PBEsol+DMFT run on trigonal RhSrNaF6 [P312], (0001) biaxial strain, ε = +2.4% (remark: doubtful: the differences between the cells may be largely numerical noise or rounding) finished: theoretical bandgap energy = 4.0 eV